Task: estimate the r2SCAN+rVV10+SOC result for CaRb2Br4 (C2/m).
Answer: direction-averaged hole mass mh (harmonic mean) 1.388 m_e